bare (0001) face of ruthenium, reaction HfCl4 → HfCl3* + Cl* at a full inhibitor layer of p-toluidine (bound by toluidine → C7H8N* + ½ H2; 1.9 per nm²), less one molecule per cell,, 1.57 nm² supercell
functional: r²SCAN+rVV10
TS bond length of the reacting Hf–Cl pair: 3.06 angstrom
TS bond length of the reacting Hf–Ru pair: 2.61 angstrom
TS bond length of the reacting Cl–Ru pair: 4.52 angstrom